Computed values

1. monoclinic Cu₅CdO₆ [Cm, No. 8]: PBEsol average nearest-neighbor distance at the 5-coordinate Cu site 2.077 Å